{"compound": "trigonal Ga5AlN6 (gallium aluminum nitride)", "space_group": "P31m, No. 157", "system": "under uniaxial strain of -2% in the [11-20] direction", "method": "HSE06@PBE", "computed lowest direct bandgap [eV]": 3.305}
{"compound": "hexagonal MoSSe", "space_group": "P-6m2, No. 187", "system": "-2.25% equibiaxial strain in (0001), other strain components zero", "method": "PBE+D3(BJ)", "computed lowest direct bandgap [eV]": 1.155}
{"compound": "AlN", "system": "sheet", "method": "DFT (LDA)", "computed lowest direct bandgap [eV]": 3.677}
{"compound": "orthorhombic SiC", "space_group": "Amm2, No. 38", "system": "under biaxial strain of +3% in the (001) plane", "expt.": "unstrained SiC (3C, F-43m): smallest direct gap = 6.0 eV (298 K)", "method": "GW (G0W0@PBE)", "computed lowest direct bandgap [eV]": 0.918}